Calculated properties

Formula & Space group & Case & Method & Remark & Result \\
\hline
sapphire (alumina) & - & Zr–Mg complex (Zr_{Al}–Mg_{Al}), charge +1, spin 1/2, about C1 symmetry, nucleus: Al with 6 O at 1.85 to 1.96 Å, 1.94 Å from the atom with the most spin & PBEsol on HSE06 geometries & - & e²qQ/h of ²⁷Al 3.08 MHz; spin-up minus spin-down electron count in the atom's Voronoi cell -0.003 electrons \\
wurtzite AlN & P63mc & As on Al's site, charge +1, spin 1/2, about Cs symmetry, nucleus: Al with 4 N at 1.88 to 1.90 Å, 8.01 Å from the atom with the most spin, mean of 2 alike & HSE06 & this charge is never the stable one & e²qQ/h of ²⁷Al 1.76 MHz; nuclear quadrupole coupling asymmetry η 0.74; spin-up minus spin-down electron count in the atom's Voronoi cell 0.002 electrons; Ns↑ − Ns↓ in the atom's PAW sphere 0.001 electrons; p-orbital spin population in the atom's PAW sphere 0.001 electrons \\